{"formula": "monoclinic Ga6SbBi5", "sg": "Cm, No. 8", "xc": "PET-MAD-S 1.6 (machine-learned potential)", "ΔEf [eV atom⁻¹]": -0.06}
{"formula": "monoclinic BiSbTe3", "sg": "Cc, No. 9", "xc": "SevenNet-l3i5 (machine-learned potential)", "ΔEf [eV atom⁻¹]": -0.09}
{"formula": "Zr4Nb2C3N3", "sg": "P-3m1", "case": "P-3m1 order with 33% unlike pairs", "xc": "TPSS", "remark": "doubtful: it includes the strain energy of another functional's geometry", "ΔEf [eV atom⁻¹]": -1.26}
{"formula": "ZrCoNiSi2", "sg": "I-4m2", "xc": "GGA-PBEsol", "ΔEf [eV atom⁻¹]": -0.87}